r2SCAN+rVV10 run on NH2/NH-terminated amorphous Si3N4 (4.3 NH2/nm², 4.3 NH/nm²), reaction C5H7O2* + H2 → Hacac + H* at a full inhibitor layer of acetylacetone (enol) (bound by Hacac + NH2* → C5H7O2* + NH3; 3.4 per nm²), 1.16 nm² cell (remark: one patch of a glass that a learned potential made; the slab has a lower form) finished: Bader charge of the reacting Si atom at the transition state = 3.20 e
r2SCAN+rVV10 run on amorphous SiO2 with a surface Si-CH3 density of 4.1 nm⁻², etch step (*O)3Si(CH3) + HCl(g) → (*O)3SiCl + CH4(g) (HCl replacing CH3), at the Si that starts bonded to O at 1.62, O at 1.64, O at 1.67 and C at 1.85 Å, whose 1.85 Å bond breaks, 1.45 nm² cell (remark: one patch of a glass that a learned potential made; one site of one small amorphous model; charges from the smooth valence density) finished: Bader charge of the reacting Si atom at the transition state = 3.12 e, Bader charge of the reacting C atom at the transition state = -0.55 e, Bader charge of the reacting Cl atom at the transition state = -0.66 e, Bader charge of the reacting H atom at the transition state = 0.19 e
r2SCAN+rVV10 run on H/4H-SiC(0001) (one H on every first-layer Si), reaction Mo(CO)6 → Mo(CO)5* + CO, 0.98 nm² cell (remark: on the hexagonally stacked one of this polytype's two terraces; the saddle may be that of another motion) finished: Bader charge of the reacting Si atom at the transition state = 2.87 e, Bader charge of the reacting H atom at the transition state = -0.70 e, Bader charge of the reacting Mo atom at the transition state = 1.37 e, Bader charge of the reacting C atom at the transition state = 1.17 e